{"formula": "Dy6FeTe2", "sg": "P-62m", "xc": "r²SCAN+rVV10", "average Bader charge of Dy [e]": 0.93, "average Bader charge of Fe [e]": -2.23, "average Bader charge of Te [e]": -1.69}
{"formula": "Sr2CuGe3", "sg": "Fmmm", "xc": "r²SCAN", "average Bader charge of Sr [e]": 1.39, "average Bader charge of Cu [e]": -0.37, "average Bader charge of Ge [e]": -0.80}
{"formula": "Sc2Hf2BiSb", "sg": "I4mm", "xc": "r²SCAN", "average Bader charge of Sc [e]": 1.42, "average Bader charge of Hf [e]": 0.46, "average Bader charge of Bi [e]": -1.81, "average Bader charge of Sb [e]": -1.94}
{"formula": "Rh3Pt", "sg": "Pm-3m", "xc": "r²SCAN", "average Bader charge of Rh [e]": 0.10, "average Bader charge of Pt [e]": -0.30}
{"formula": "RbNbO(AsO4)Cl", "sg": "P4/nmm", "xc": "r²SCAN", "average Bader charge of Rb [e]": 0.90, "average Bader charge of Nb [e]": 2.82, "average Bader charge of As [e]": 2.89, "average Bader charge of O [e]": -1.17, "average Bader charge of Cl [e]": -0.78}
{"formula": "C7H14ClNO6", "sg": "P-1", "xc": "r²SCAN+rVV10", "average Bader charge of C [e]": 0.65, "average Bader charge of H [e]": 0.25, "average Bader charge of O [e]": -1.12, "average Bader charge of N [e]": -0.61, "average Bader charge of Cl [e]": -0.74}
{"formula": "La6Ru2PtCl3", "sg": "C2/m", "xc": "r²SCAN+rVV10", "average Bader charge of La [e]": 1.37, "average Bader charge of Ru [e]": -1.86, "average Bader charge of Pt [e]": -1.85, "average Bader charge of Cl [e]": -0.89}
{"formula": "CaHfSi2O7", "sg": "C2", "xc": "r²SCAN", "average Bader charge of Ca [e]": 1.64, "average Bader charge of Hf [e]": 2.79, "average Bader charge of Si [e]": 3.33, "average Bader charge of O [e]": -1.58}
{"formula": "RbCdIn2Br5", "sg": "I4/mcm", "xc": "r²SCAN+rVV10", "average Bader charge of Rb [e]": 0.85, "average Bader charge of Cd [e]": 0.99, "average Bader charge of In [e]": 0.74, "average Bader charge of Br [e]": -0.66}
{"formula": "Mg2Rh12P7", "sg": "P-6", "xc": "r²SCAN", "average Bader charge of Mg [e]": 1.67, "average Bader charge of Rh [e]": -0.20, "average Bader charge of P [e]": -0.13}
{"formula": "Li3Pa3VSe8", "sg": "R-3m", "xc": "r²SCAN", "average Bader charge of Li [e]": 0.91, "average Bader charge of Pa [e]": 1.99, "average Bader charge of V [e]": 1.26, "average Bader charge of Se [e]": -1.24}
{"formula": "SrSn2", "sg": "P-3m1", "xc": "r²SCAN", "average Bader charge of Sr [e]": 1.38, "average Bader charge of Sn [e]": -0.69}
{"formula": "C9H14N3O10S3Sm", "sg": "P-1", "xc": "r²SCAN+rVV10", "average Bader charge of N [e]": -1.27, "average Bader charge of H [e]": 0.41, "average Bader charge of Sm [e]": 2.33, "average Bader charge of C [e]": 0.87, "average Bader charge of O [e]": -1.27, "average Bader charge of S [e]": 0.21}
{"formula": "C6H12Cl4N2O2Sn", "sg": "P-1", "xc": "r²SCAN+rVV10", "average Bader charge of N [e]": -1.33, "average Bader charge of H [e]": 0.21, "average Bader charge of Sn [e]": 2.10, "average Bader charge of C [e]": 0.46, "average Bader charge of O [e]": -1.27, "average Bader charge of Cl [e]": -0.56}
{"formula": "Sr2Pt4BiAs3", "sg": "P-4m2", "xc": "r²SCAN", "average Bader charge of Sr [e]": 1.45, "average Bader charge of Pt [e]": -0.77, "average Bader charge of Bi [e]": 0.44, "average Bader charge of As [e]": -0.08}
{"formula": "Ti2CrCoIr2Ga2", "sg": "P-4m2", "xc": "r²SCAN", "average Bader charge of Ti [e]": 1.43, "average Bader charge of Cr [e]": 0.51, "average Bader charge of Co [e]": -0.14, "average Bader charge of Ir [e]": -1.86, "average Bader charge of Ga [e]": 0.25}
{"formula": "BaPdGe", "sg": "P213", "xc": "r²SCAN", "average Bader charge of Ba [e]": 1.25, "average Bader charge of Pd [e]": -0.89, "average Bader charge of Ge [e]": -0.36}
{"formula": "Pb3Cr2(PO4)4", "sg": "P21/c", "xc": "r²SCAN+U", "average Bader charge of Pb [e]": 1.52, "average Bader charge of Cr [e]": 2.01, "average Bader charge of P [e]": 3.87, "average Bader charge of O [e]": -1.50}
{"formula": "C6H4LiNO3", "sg": "C2/c", "xc": "r²SCAN+rVV10", "average Bader charge of Li [e]": 0.90, "average Bader charge of C [e]": 0.44, "average Bader charge of O [e]": -1.11, "average Bader charge of N [e]": -0.70, "average Bader charge of H [e]": 0.13}
{"formula": "Cu2Fe3Nb(PO4)6", "sg": "P1", "xc": "r²SCAN+U", "average Bader charge of Cu [e]": 1.38, "average Bader charge of Fe [e]": 2.07, "average Bader charge of Nb [e]": 2.98, "average Bader charge of P [e]": 3.90, "average Bader charge of O [e]": -1.47}
{"formula": "La2YAlO", "sg": "P4/mmm", "xc": "r²SCAN", "average Bader charge of La [e]": 1.04, "average Bader charge of Y [e]": 1.27, "average Bader charge of Al [e]": -1.82, "average Bader charge of O [e]": -1.52}
{"formula": "Y8Si3AsTe3", "sg": "R-3m", "xc": "r²SCAN+rVV10", "average Bader charge of Y [e]": 1.61, "average Bader charge of Si [e]": -2.21, "average Bader charge of As [e]": -1.87, "average Bader charge of Te [e]": -1.46}
{"formula": "Ag4Mo5O17", "sg": "P-1", "xc": "r²SCAN", "average Bader charge of Ag [e]": 0.81, "average Bader charge of Mo [e]": 2.76, "average Bader charge of O [e]": -1.00}
{"formula": "K2TlSbI6", "sg": "R3", "xc": "r²SCAN+rVV10", "average Bader charge of K [e]": 0.84, "average Bader charge of Tl [e]": 0.59, "average Bader charge of Sb [e]": 1.07, "average Bader charge of I [e]": -0.56}
{"formula": "CsGaAl2Cl8", "sg": "R-3", "xc": "r²SCAN+rVV10", "average Bader charge of Cs [e]": 0.89, "average Bader charge of Ga [e]": 0.80, "average Bader charge of Al [e]": 2.46, "average Bader charge of Cl [e]": -0.82}
{"formula": "YMgPd4Al2", "sg": "R-3m", "xc": "r²SCAN", "average Bader charge of Y [e]": 1.79, "average Bader charge of Mg [e]": 1.61, "average Bader charge of Pd [e]": -1.60, "average Bader charge of Al [e]": 1.50}
{"formula": "rock-salt NpTe", "xc": "r²SCAN+rVV10", "average Bader charge of Np [e]": 1.40, "average Bader charge of Te [e]": -1.40}
{"formula": "Ba8As5Te", "sg": "I-4", "xc": "r²SCAN+rVV10", "average Bader charge of Ba [e]": 1.28, "average Bader charge of As [e]": -1.77, "average Bader charge of Te [e]": -1.40}
{"formula": "RbKAgAs", "sg": "Ama2", "xc": "r²SCAN+rVV10", "average Bader charge of Rb [e]": 0.71, "average Bader charge of K [e]": 0.75, "average Bader charge of Ag [e]": -0.25, "average Bader charge of As [e]": -1.21}
{"formula": "LaMg11Pd", "sg": "C2/m", "xc": "r²SCAN", "average Bader charge of La [e]": 1.10, "average Bader charge of Pd [e]": -5.89}
{"formula": "Ta2Mo13", "sg": "P-1", "xc": "r²SCAN", "average Bader charge of Ta [e]": 0.61, "average Bader charge of Mo [e]": -0.09}
{"formula": "NaGeNbO5", "sg": "P21/c", "xc": "r²SCAN", "average Bader charge of Na [e]": 0.90, "average Bader charge of Ge [e]": 2.50, "average Bader charge of Nb [e]": 2.92, "average Bader charge of O [e]": -1.26}